First-principles data

Task: estimate the HSE06 on r²SCAN geometries result for an O atom (bonded to 1 In and 2 Ga; to 2 Ga and 1 Zn without the defect; 2.51 Å from the defect) at an O vacancy (charge 0; the missing O was bonded to 1 In, 1 Ga and 1 Zn; nearest metals Zn at 1.7 Å, Ga at 1.7 Å, In at 2.5 Å, Ga at 2.6 Å and In at 2.9 Å) in non-crystalline InGaZnO4 (remark: such values missed their lab check; a learned potential made the glass; includes a lasting rearrangement of the glass).
Answer: quadrupole coupling C_Q of ¹⁷O 5.01 MHz